crystal, system, functional, remark, Fermi level above the amorphous In2O3 VBM at which charge states +1 and -1 have equal formation energy [eV]
Al on In's site with added F near the interface of amorphous HfO2 on amorphous In2O3, 3.0 Å into the amorphous In2O3 from interface 1, HISS, one site in one model; includes a wider rearrangement of the stack; involves a charge at which the stack's own anions bond to each other; the same calculation in HSE06 missed its lab check, 1.90